Calculated properties

silicon (space group Fd-3m, #227), under (110)[001] shear, all other stress components relaxed | DFT-PBEsol | shear component of the Cauchy stress at an imposed shear strain of 21% 13.6 GPa | shear component of the Cauchy stress at an imposed shear strain of 24.5% 14.9 GPa | shear component of the Cauchy stress at an imposed shear strain of 28% 15.3 GPa | shear component of the Cauchy stress at an imposed shear strain of 29.8% 15.1 GPa | shear component of the Cauchy stress at an imposed shear strain of 31.5% 14.7 GPa
aluminum nitride (space group P6_3mc, #186), ordered alloy with B substituting for 1 of 8 Al atoms, WZ structure, P3m1 Al7BN8 cell, charge state q = 0, (10-10)[-12-10] shear loading, other σ_ij = 0 | RPBE (remark: past the peak, where the crystal may have given way) | shear component of the Cauchy stress at an imposed shear strain of 13% 11.0 GPa
carbon (space group Fd-3m, #227), constant hydrostatic P = −2 GPa, (111)[11-2] shear, other σ_ij relaxed, stress and strain referenced to the state under P alone | DFT-PBEsol | shear component of the Cauchy stress at an imposed shear strain of 21% 78.4 GPa | shear component of the Cauchy stress at an imposed shear strain of 24.5% 84.5 GPa | shear component of the Cauchy stress at an imposed shear strain of 28% 88.8 GPa | shear component of the Cauchy stress at an imposed shear strain of 31.5% 91.8 GPa | shear component of the Cauchy stress at an imposed shear strain of 33.2% 90.8 GPa | shear component of the Cauchy stress at an imposed shear strain of 34.1% 88.1 GPa
gallium arsenide (space group F-43m, #216), ordered alloy with P substituting for 1 of 4 As atoms, neutral Ga4As3P supercell, space group P-43m, (111)[11-2] shear, all other stress components relaxed | DFT-r2SCAN | shear component of the Cauchy stress at an imposed shear strain of 42% 6.70 GPa | shear component of the Cauchy stress at an imposed shear strain of 45.5% 6.58 GPa | shear component of the Cauchy stress at an imposed shear strain of 49% 6.35 GPa
indium phosphide (space group F-43m, #216), (111)[11-2] shear with a fixed superimposed hydrostatic pressure of 8 GPa, other stresses relaxed to their hydrostatic values, stress and strain in excess of the hydrostatic preload | DFT-r2SCAN | shear component of the Cauchy stress at an imposed shear strain of 21% 2.92 GPa | shear component of the Cauchy stress at an imposed shear strain of 24.5% 3.07 GPa | shear component of the Cauchy stress at an imposed shear strain of 28% 3.14 GPa | shear component of the Cauchy stress at an imposed shear strain of 31.5% 3.14 GPa | shear component of the Cauchy stress at an imposed shear strain of 35% 3.01 GPa
SiO2 (space group P3121), α-quartz structure, in shear on (11-20) along [0001], other stresses relaxed | DFT-PBEsol (remark: the indices depend on the axes' setting, which may be turned 180° about c from the usual one; past the peak, where the crystal may have given way) | shear component of the Cauchy stress at an imposed shear strain of 10.1% 3.17 GPa
Ta (space group Im-3m), in shear on (123) along [11-1], other stresses relaxed | DFT-r2SCAN | shear component of the Cauchy stress at an imposed shear strain of 1.4% 0.80 GPa | shear component of the Cauchy stress at an imposed shear strain of 3.5% 2.09 GPa | shear component of the Cauchy stress at an imposed shear strain of 7% 3.99 GPa | shear component of the Cauchy stress at an imposed shear strain of 8.8% 4.65 GPa | shear component of the Cauchy stress at an imposed shear strain of 9.6% 4.78 GPa | shear component of the Cauchy stress at an imposed shear strain of 10.5% 4.74 GPa
molybdenum disilicide (space group I4/mmm, #139), C11b crystal, shear plane (001), shear direction [110], cell otherwise free to relax | DFT-PBEsol | shear component of the Cauchy stress at an imposed shear strain of 21% 34.1 GPa | shear component of the Cauchy stress at an imposed shear strain of 24.5% 35.3 GPa | shear component of the Cauchy stress at an imposed shear strain of 28% 34.5 GPa